PBEsol run on PtPdGeSi (Pmc2_1, No. 26) finished: elastic Debye temperature = 328.3 K
PET-OMAD-S (machine-learned potential) run on SrZn3Cu2 (P6/mmm, No. 191) finished: elastic Debye temperature = 295.2 K
Stillinger-Weber (force field) run on ordered Cd0.25Hg0.75Se (P-43m, No. 215) finished: elastic Debye temperature = 184.6 K
MACE-MPA-0 (machine-learned potential) run on Bi2TaSbO8 (Immm, No. 71) finished: elastic Debye temperature = 372.5 K
PET-OMAD-S (machine-learned potential) run on LiZnPTe3Se (P1) finished: elastic Debye temperature = 154.0 K
PET-OMat-S (machine-learned potential) run on FeCoTi2 (Fm-3m, No. 225) finished: elastic Debye temperature = 441.4 K
MACE-MPA-0 (machine-learned potential) run on SnPbGe2Se4 (P4/mmm, No. 123) finished: elastic Debye temperature = 221.4 K
MACE-MPA-0+D3(BJ) (machine-learned potential) run on GdGa3O6 (R3, No. 146) finished: elastic Debye temperature = 450.2 K
PET-OMat-S (machine-learned potential) run on ordered SnPbS0.5SeTe0.5 (Pmmm, No. 47) finished: elastic Debye temperature = 192.0 K
MACE-MPA-0 (machine-learned potential) run on BaCaSn2O6 (Fm-3m) finished: elastic Debye temperature = 515.0 K
MACE-MPA-0 (machine-learned potential) run on ordered ScAl2.5In0.5O6 (R3, No. 146) finished: elastic Debye temperature = 737.4 K
SevenNet-l3i5 (machine-learned potential) run on SrMgC2O6 (Pmc21) finished: elastic Debye temperature = 392.4 K
MACE-MPA-0+D3(BJ) (machine-learned potential) run on Sr2ZrTiO6 (P4/m) finished: elastic Debye temperature = 612.6 K
SevenNet-l3i5 (machine-learned potential) run on LuYO3 (P2/m, No. 10) finished: elastic Debye temperature = 321.3 K
PET-OMAD-S (machine-learned potential) run on ordered In0.25Ga0.5Al0.25Sb (Cm, No. 8) finished: elastic Debye temperature = 231.0 K
PET-OMAD-S+D3(BJ) (machine-learned potential) run on ordered Zn0.25Cd0.75S (P-43m, No. 215) finished: elastic Debye temperature = 239.9 K